DFT results

crystal; symmetry; case; functional; remark; result
GaIn4P4Sb; Imm2, orthorhombic; 1.5 GPa; HSE; without LO-TO splitting; top zone-centre optical mode 347 cm^-1
NbTa3Hf2C6; P-3m1, trigonal; -; LDA; -; electronic DOS in a window of about ±0.4 eV centered on the Fermi energy 0.294 states/eV per atom
half-Heusler TiPtGe; F-43m; +1.6% biaxial strain in the (001) plane; GGA-PBEsol; -; softest optical mode frequency at q = 0 (negative if unstable) 192.3 cm^-1
Au2ZnGeS4; I-42m; -; GGA-PBEsol; without LO-TO splitting; top zone-centre optical mode 345 cm^-1
NiPSe; Pmn21, orthorhombic; -; r²SCAN; -; ΔHf -0.33 eV/atom
RbCsAsBr5; Imm2, orthorhombic; -; r²SCAN; -; "mean high-frequency relative permittivity 3.218; zero-frequency electronic refractive index (directional average) 1.794"
AlInPSb; Pmm2, orthorhombic; fixed InAlAsSb cell; PET-MAD-S 1.6 (machine-learned potential); without LO-TO splitting; top zone-centre optical mode 372 cm^-1
Sr3Li3P2Sb; P-62m, hexagonal; -; HSE; -; calculated minimum direct energy gap 1.755 eV